Computed values

Co2Cu5Ni (#25), neutral Cu_Ni, 32-atom supercell, referenced to the pure elements by PBEsol → E_form -0.1 eV
Al6AsNP4 (#6), neutral Va_P (site 1 of 4), 24-atom supercell, referenced to the pure elements by LDA (remark: doubtful: it includes the strain energy of another functional's geometry) → E_form 3.2 eV
Mo6SnSe8 (R-3), neutral Mo interstitial, 30-atom cell, from the pure elements by HSE06 (remark: doubtful: it includes the strain energy of another functional's geometry) → E_form 0.7 eV
MnNiO8Se2 (#164), neutral Mn_Se, 36-atom supercell, referenced to the pure elements by r2SCAN+rVV10 (remark: not the ground state) → E_form -2.4 eV
AgCo4Ni3 (#10), neutral Ni_Ag, 32-atom supercell, referenced to the pure elements by optPBE-vdW (remark: doubtful: it includes the strain energy of another functional's geometry) → E_form -1.4 eV
Al5AsGa3N7 (#8), neutral Va_Ga (site 1 of 3), 32-atom supercell, referenced to the pure elements by PBEsol → E_form 1.4 eV
Sr2Pd4As3Sb (P-4m2), neutral Sb-on-Pd antisite (site 1 of 3), 30-atom cell, from the pure elements by r2SCAN → E_form 1.6 eV
Ge3OZr5 (#193), neutral Va_Zr (8-fold site), 36-atom supercell, referenced to the pure elements by LDA (remark: doubtful: it includes the strain energy of another functional's geometry) → E_form 3.1 eV
Ca2GaIr2Si (#99), neutral O_i, 24-atom supercell, referenced to the pure elements by SevenNet-0 (machine-learned potential) (remark: doubtful) → E_form -3.8 eV
AuGaTiZn (#47), neutral Ga_Au, 32-atom supercell, referenced to the pure elements by LDA (remark: doubtful: it includes the strain energy of another functional's geometry) → E_form -0.3 eV
SnGe (P21), neutral Ge vacancy (site 1 of 3), 24-atom cell, Sn-rich by HSE06 (remark: doubtful: it includes the strain energy of another functional's geometry) → E_form 2.0 eV
Sc5Si2Bi (Fmmm), neutral Si-on-Bi antisite, 32-atom cell, from the pure elements by PET-MAD-S 1.6 (machine-learned potential) → E_form 0.5 eV
As6Ga4In3P (#160), neutral Ga_In (site 1 of 3), 42-atom supercell, referenced to the pure elements by PBEsol (remark: doubtful: it relaxed to a cell whose proportions differ from the given one's by over 8%) → E_form -0.4 eV
ordered Hg0.25Zn0.75Te (#25), neutral Te_i, 32-atom supercell, referenced to the pure elements by PBEsol → E_form 2.2 eV
Ga3Mg3Pd2Rh (#189), neutral Rh_Ga, 27-atom supercell, referenced to the pure elements by HSE06 (remark: doubtful: it includes the strain energy of another functional's geometry) → E_form 0.7 eV
Ba3CaMg (#63), neutral Ca_Ba (4-fold site), 30-atom supercell, referenced to the pure elements by SOGGA (remark: doubtful: it includes the strain energy of another functional's geometry) → E_form 0.2 eV
Cd3Zn2SeTe4 (R3m), neutral Te vacancy (site 3 of 4), 40-atom cell, from the pure elements by vdW-DF3-opt2 (remark: doubtful: it includes the strain energy of another functional's geometry) → E_form 2.7 eV
BiInMg14 (#123), neutral Bi_Mg (site 3 of 5), 32-atom supercell, referenced to the pure elements by PBEsol → E_form 0.1 eV
Cd5S2Se4Zn (#8), neutral Va_S (site 1 of 2), 36-atom supercell, referenced to the pure elements by r2SCAN → E_form 3.0 eV
Al3Cu2Ru (#123), neutral C_i, 24-atom supercell, referenced to the pure elements by optB88-vdW (remark: doubtful: it includes the strain energy of another functional's geometry) → E_form 2.9 eV
ordered Cd0.875Hg0.125S0.5Se0.5 (#1), neutral Va_Se (site 2 of 4), 32-atom supercell, referenced to the pure elements by r2SCAN → E_form 3.0 eV
CaIr2Si (#141), neutral Va_Si, 32-atom supercell, referenced to the pure elements by r2SCAN → E_form 4.4 eV
CaN4Si2Zn (#82), neutral Va_Si (site 1 of 2), 40-atom supercell, referenced to the pure elements by r2SCAN → E_form 9.8 eV
Ca2La4As3N2 (I4/mmm), neutral O interstitial, 33-atom cell, from the pure elements by SevenNet-0 (machine-learned potential) → E_form -3.3 eV